First-principles data

Crystal  Symmetry  Functional  Result
tetragonal Ge3Pd2Sc  I4/mmm  r²SCAN  Sc-3d N(E_F) per eV per Sc atom 0.72; Pd-4d N(E_F) per eV per Pd atom 0.40; Ge-4s N(E_F) per eV per Ge atom 0.037; Ge-4p N(E_F) per eV per Ge atom 0.29
hexagonal Co2GaTa  P6_3/mmc  r²SCAN  average QTAIM atomic volume of Co 13.2 Å³; average QTAIM atomic volume of Ta 14.2 Å³; average QTAIM atomic volume of Ga 13.4 Å³
tetragonal InSrZn3  I4mm  r²SCAN  elastic stiffness C11 96.4 GPa; elastic stiffness C12 17.0 GPa; elastic stiffness C13 43.8 GPa; elastic stiffness C33 73.1 GPa; elastic stiffness C44 18.6 GPa; elastic stiffness C66 20.6 GPa
orthorhombic Ba3Bi4In4  Immm  r2SCAN+rVV10  electronic density of states at the Fermi level N(E_F) 0.25 per eV per atom
orthorhombic Co2Ga8Ni  Cmmm  r²SCAN  maximum ρλ over the transport axes 23.7 ×10⁻¹⁶ Ω m²
Co2HTeO6  P1  r2SCAN+U  magnetic moment 0.00 μ_B/atom
tetragonal Pt3Rh  P4/mmm  r²SCAN  formation energy -0.03 eV/atom
rhombohedral CuF6Li2Na  R3  r²SCAN  formation energy -2.57 eV/atom
Zr2IrGa2  P4/mbm  r²SCAN  wavelength of the dip in R(λ) 580 nm; reflectance at the dip 46 %
Zn2Sn2SbP3  C2  r2SCAN+rVV10 shifted to the HSE06 gap  long-wavelength refractive index 3.40; optical dielectric constant 11.5; index of refraction at 589 nm 4.26; long-wavelength birefringence 0.161; birefringence value (Δn) at λ = 589 nm 0.509; optical absorption edge at 1 μm⁻¹ (direct transitions only) 1.20 eV
CaScMo2O8  I-4  r2SCAN+U  CBM effective mass 4.30 m_e
tetragonal Br2Cl4Cs2Ge  I4/mmm  r2SCAN+rVV10  centroid of the occupied Br 4p PDOS (E_VBM = 0) -1.09 eV; chlorine 3p occupation number per atom 5.5; centroid of the occupied Cl 3p PDOS (E_VBM = 0) -1.77 eV
orthorhombic Al2Pd8Sc  Immm  r²SCAN  G-modulus 54.9 GPa; Young's modulus of elasticity 147 GPa; transverse contraction ratio 0.34; mass density 9.36 g/cm^3; incompressibility K 156 GPa; universal anisotropy factor A_U 0.33
tetragonal AlSnZn  P4/nmm  r²SCAN  N(E_F) with SOC 0.39 per eV per atom
tetragonal Cu2I4Mn  P-42m  r2SCAN+U+rVV10  absolute value of the nuclear quadrupole coupling constant of manganese 0.249 MHz; highest Mn NQR frequency 0.075 MHz; V_zz at the I nucleus -22.6 ×10²¹ V/m²; η_Q(I) 0.10; absolute value of the nuclear quadrupole coupling constant of iodine 376 MHz; highest I NQR frequency 113 MHz
orthorhombic NbTaW  Cmcm  r²SCAN  average QTAIM atomic volume of Ta 16.7 Å³; average QTAIM atomic volume of Nb 15.4 Å³; average QTAIM atomic volume of W 19.5 Å³
KBiTe2  R-3m  r2SCAN+rVV10  minimum bismuth–tellurium bond distance d_min 3.15 Å; minimum potassium–tellurium bond distance d_min 3.50 Å
tetragonal AgHf2Pt3  P4mm  r²SCAN  CIELAB lightness 68; a* -3; color parameter b* -5; colour coordinate C* (CIELAB) 6
triclinic AgAuCl6Rb  P1  r2SCAN+rVV10 shifted to the HSE06 gap  long-wavelength refractive index 2.09; optical dielectric constant 4.38; index of refraction at 589 nm 2.54; long-wavelength birefringence 0.621; birefringence value (Δn) at λ = 589 nm 1.031; optical absorption edge at 1 μm⁻¹ (direct transitions only) 1.66 eV
tetragonal Pd12SbSn3  P4/mmm  r²SCAN  intensity reflection coefficient at 450 nm 64 %; intensity reflection coefficient at 550 nm 67 %; intensity reflection coefficient at 633 nm 67 %; intensity reflection coefficient at 650 nm 66 %
monoclinic BNaO14S4  P2_1/c  r2SCAN shifted to the HSE06 gap  long-wavelength refractive index 1.52; optical dielectric constant 2.31; index of refraction at 589 nm 1.53; long-wavelength birefringence 0.016; birefringence value (Δn) at λ = 589 nm 0.016; Abbe's number 79
monoclinic AsBaBi  C2/m  r2SCAN+rVV10  formation energy -0.82 eV/atom
ZrFe6Ge4  R-3m  r²SCAN  mean net atomic charge of Zr from Bader analysis 1.49 e; mean net atomic charge of Fe from Bader analysis 0.21 e; mean net atomic charge of Ge from Bader analysis -0.69 e
TiTaMnFe  F-43m  r²SCAN  volume-normalised absorption cross-section of a small spherical particle in water over 400–700 nm 6.7 μm²/μm³; volume-normalised absorption cross-section of a small spherical particle in water over 700–1350 nm 2.4 μm²/μm³